DFT results

HfFeZn2Ag2 [P-4m2], 2 + 2 superlattice by HSE06 => average volume per atom 16.8 Å^3/atom
orthorhombic PdAu4 [No. 71] by r²SCAN => average volume per atom 17.0 Å^3/atom
YInN [P3m1], 2 + 2 superlattice by PET-OMat-S (machine-learned potential) => average volume per atom 18.6 Å^3/atom
CaGeN [P4/nmm] by r²SCAN => average volume per atom 15.9 Å^3/atom
orthorhombic AgNi [No. 65] by PBEsol => average volume per atom 13.5 Å^3/atom
HfFeAg4 [F-43m] by SevenNet-0 (machine-learned potential) => average volume per atom 18.3 Å^3/atom
cubic ZrMnCoSn [No. 216] by r²SCAN (remark: doubtful: the cells may be in different spin or electronic states, so their differences needn't come from the stated change) => average volume per atom 15.1 Å^3/atom
FeNiPd3Au [Pmmm], 1 + 1 superlattice by EAM (force field) => average volume per atom 14.1 Å^3/atom
rhombohedral Pb2SeS [No. 166], m/n superlattice, m = 1, n = 1 by r²SCAN => average volume per atom 28.0 Å^3/atom
TaMoVCrC2 [Pm], 1 + 1 superlattice by PET-OMat-S (machine-learned potential) => average volume per atom 11.9 Å^3/atom
tetragonal Sc3Ru2Fe [No. 123] by PBEsol => average volume per atom 15.7 Å^3/atom
orthorhombic ZrSe [No. 63] by PET-OMAD-S (machine-learned potential) => average volume per atom 19.3 Å^3/atom